Calculated properties

compound	space group	theory	theoretical lowest direct band-gap energy E_dir [eV]
Ga4TeSe2S	P3m1	GW (G0W0 from PBE)	1.393